DFT results

We ran DFT-PBEsol on monoclinic CrAu4 [C2/m] and found that its E_form is 0.04 eV atom⁻¹.
When monoclinic SrScAgTe3 [P21/m] is calculated with optPBE-vdW, the E_form is -1.16 eV atom⁻¹.
We ran DFT-PBEsol on Sc5Bi [Cmmm] and found that its E_form is -0.26 eV atom⁻¹.
We ran DFT-PBEsol on tetragonal IrRu8 [I4/mmm] and found that its E_form is 0.07 eV atom⁻¹.